Simulation summary

formula; symmetry; system; method; calculated band gap Eg [eV]; experiment
RbAgO₂; Cmcm; -; HISS; 3.6; -
Ba₂SrLa₄O₉; R3; -; PBEsol; 3.0; -
CaRh2Si2; I4/mmm; (100) surface, 4.0 Å film; SCAN+rVV10; 0.0; -
Mg₂NiCu; Fm3̄m; -; HSE06; 0.0; -
CaTi₂Ir₂; I4/mmm; -; HSE06; 0.0; -
(100) HfCoGe₂ surface; P4/nmm; 11.3 Å thin film; HSE06; 0.0; -
ordered Sn₀.₅Ge₀.₅S₀.₅Se₁.₅; Cm; 2D sheet, 1-layer; r2SCAN+D3(BJ); 0.5; -
Ta₃Mo; Pmma; -; HSE06; 0.0; -
(100) MgLa₂Co₂ surface; P4/mbm; 10.9 Å thin film; HSEsol+SOC; 0.0; -
Y₂Pd₅SiGe; P4mm; -; HSE06; 0.0; -
(010) LaAsS surface; Pnma; 7.9 Å thin film; HSE06; 0.4; -
As₂O₃ (arsenious oxide); C2; 2D sheet, 1-layer; BEEF-vdW; 4.2; bulk As2O3 (phase not stated): band gap 4.0 eV (approximate value)
(110) LiNi₂Si surface; Fm3̄m; 9.7 Å thin film; HSE06; 0.0; -
Au₃Zn₈; C2/m; -; BLYP; 0.0; -
Ta₃WRu₂; -; (101) thin film, film thickness ~9 Å, {310}-oriented with respect to the parent cubic axes; HSE03; 0.0; -
(100) TiAl3-type VPt₃ surface; -; 3.8 Å thin film; vdW-DF-cx; 0.0; -